Computed values

Compound & Space group & Functional & Remark & ΔE_mix vs. P6/mmm BaGa2 and P6/mmm BaGe2 [meV atom⁻¹] \\
\hline
hexagonal BaGaGe & P-6m2, no. 187 & RPA@r²SCAN & doubtful: the cell and its end members may not have kept one structure & -112.8 \\